Simulation summary

bare Cu(111) versus amorphous SiO2 with 4.1 OH per nm², initial uptake of (cyclopentadienyl)tris(dimethylamido)hafnium after the inhibitor benzotriazole (100 Pa; a full layer wherever it stays), precursor at 10 Pa
functional: transition-state theory on optB88-vdW//r²SCAN+rVV10 (no better than guessing on published processes)
remark: r2SCAN+rVV10 missed its lab check on sticking probabilities; first steps on ideal surfaces, not a film's selectivity; one patch of a glass that a learned potential made; the slab has a lower form; this approach missed its lab check on selectivity; uptake on Cu(111) is rough; uptake on SiO2 is rough
log10(R_Cu(111)/R_SiO$_2$) for uptake at 150 °C: -41.9
log10(R_Cu(111)/R_SiO$_2$) for uptake at 250 °C: -35.5
log10(R_Cu(111)/R_SiO$_2$) for uptake at 350 °C: -30.5